DFT results

compound  space group  case  theory  remark  result
Nb5Si3  I4/mcm, No. 140  gold atom occupying a niobium lattice site (11-fold site), 5% Au  PBEsol  -  near-Fermi-level density of states (DOS, window half-width ≈ 0.4 eV) 0.429 states/eV per atom
rhombohedral BaBiO3  R-3, No. 148  zinc atom occupying a bismuth lattice site (site 2 of 2), 1 in 6  PBEsol  -  near-Fermi-level density of states (DOS, window half-width ≈ 0.4 eV) 0.088 states/eV per atom
Ba3YSb2O9  P-3m1  -  MS-PBEl  -  near-Fermi-level density of states (DOS, window half-width ≈ 0.4 eV) 0.082 states/eV per atom
Y6RhZn  C2/m  Ga substituting for Zn, 1 in 4  r²SCAN+SOC  -  near-Fermi-level density of states (DOS, window half-width ≈ 0.4 eV) 1.158 states/eV per atom
Ti2Ni3CuAl2  P3m1  -  r²SCAN+rVV10  -  near-Fermi-level density of states (DOS, window half-width ≈ 0.4 eV) 0.522 states/eV per atom
CrTiZrN3  I4mm, No. 107  neutral chromium-on-zirconium antisite, 30-atom cell  r²SCAN+rVV10  -  near-Fermi-level density of states (DOS, window half-width ≈ 0.4 eV) 0.360 states/eV per atom; DOS spin polarization near E_F -3.40 %; cell spin magnetic moment 14.43 Bohr magnetons; maximum site-projected spin moment 2.631 Bohr magnetons
inverse perovskite Yb3PbO  -  scandium atom occupying an ytterbium lattice site, 16.7% Sc  WC  doubtful: the average over energy may be far from the value at the Fermi level itself, and can even change the other way  near-Fermi-level density of states (DOS, window half-width ≈ 0.4 eV) 1.594 states/eV per atom
Ga3BN2As2  Cm, No. 8  neutral arsenic self-interstitial, 32-atom cell  vdW-DF-cx  -  near-Fermi-level density of states (DOS, window half-width ≈ 0.4 eV) 0.121 states/eV per atom
Ti4NbNi3Ge4  Pm, No. 6  -  AM05  -  near-Fermi-level density of states (DOS, window half-width ≈ 0.4 eV) 0.721 states/eV per atom
cubic BaMoO3  -  silver atom occupying a molybdenum lattice site, 1 in 8  r²SCAN+rVV10  -  near-Fermi-level density of states (DOS, window half-width ≈ 0.4 eV) 0.412 states/eV per atom
MgTi2Pt2CuZn2  P-4m2, No. 115  neutral zinc-on-titanium antisite, 32-atom cell  HSE06  -  near-Fermi-level density of states (DOS, window half-width ≈ 0.4 eV) 0.408 states/eV per atom
La2Zn2In  P4/mbm, No. 127  neutral lanthanum self-interstitial, 30-atom cell  PBEsol  -  near-Fermi-level density of states (DOS, window half-width ≈ 0.4 eV) 0.801 states/eV per atom
MgTiTa  P4/nmm, No. 129  tungsten atom occupying a tantalum lattice site, 1 in 8  HSE12  -  near-Fermi-level density of states (DOS, window half-width ≈ 0.4 eV) 0.533 states/eV per atom
Pt2SbSe3  P-3  -  r²SCAN+rVV10  -  near-Fermi-level density of states (DOS, window half-width ≈ 0.4 eV) 0.372 states/eV per atom
BaInAs  Pnma, No. 62  -  HSE06  -  near-Fermi-level density of states (DOS, window half-width ≈ 0.4 eV) 0.138 states/eV per atom
LiY3  P63/mmc, No. 194  -  HSE03  -  near-Fermi-level density of states (DOS, window half-width ≈ 0.4 eV) 1.444 states/eV per atom